Simulation summary

reaction of [Hf(OH)₄(H₂O)₂] with C₂H₂O₄ in water to give [Hf(C₂O₄)(OH)₂(H₂O)₃] and H₂O, ligand, in any protonation state: oxalate by DLPNO-CCSD(T)/CBS//B3LYP-D4 plus ωB97M-V/SMD solvation with no outer waters (remark: not checked against measurements, and ωB97M-V/SMD's mean absolute error on binding constants is 8.1 log units) → log Keq at 25 °C 15.2